Simulation summary

Task: estimate the r²SCAN+U result for the (21-30) surface of SrNiO3 (strontium nickelate) in No. 186 (O termination above O, Sr and O).
Answer: outward relaxation of surface O atoms relative to the slab center -0.13 Å

Task: estimate the DFT-HSE06 result for the O_{i} defect in In2TeO6 (indium tellurate) in No. 150.
Answer: E(+/2+) - E_VBM 0.80 eV, E_CBM - E(+/2+) 2.28 eV, E(0/+) - E_VBM 1.66 eV and E_CBM - E(0/+) 1.43 eV